Computed values

| Crystal | Symmetry | Case | Theory | Remark | Result |
|---|---|---|---|---|---|
| monoclinic K4H2ClBr | P2/m, monoclinic | +1.5% biaxial strain parallel to (001) | PET-OMat-S (machine-learned potential) | - | energy relative to the unstrained cell 1.008 meV/atom; mean in-plane stress, positive in tension 0.353 GPa |
| monoclinic BeZn2CdSeTe3 | Pm, monoclinic | - | PBEsol | doubtful | mean electronic relative permittivity 8.389; long-wavelength refractive index (mean over directions) 2.896 |